According to collision-limit rate theory on ωB97M-V//ωB97X-D3(BJ), the vapor-phase ligand metathesis of In(CH₃)₃ with Al(C₂H₅)₃ giving In(C₂H₅)(CH₃)₂ and Al(C₂H₅)₂(CH₃) (remark: not checked against measurements; no saddle was found, and the real rate may be far lower) has a log10 of an upper bound on the reaction probability per collision (300 °C, high-pressure limit) of -0.1 and a log10 of an upper bound on the reaction probability per collision (400 °C, high-pressure limit) of -0.1.

At the LAK + Boltzmann transport with a constant mean free path level, TaNiGe [No. 62] (r2SCAN structure, axes b < a < c) (remark: the same calculation in r2SCAN missed its lab check) shows an apparent carrier density from the size of the mean Hall coefficient at 295 K of 2.69 ×10²² cm⁻³ and a Hall mobility at 295 K per nm of mean free path of 1.21 cm²/(V s).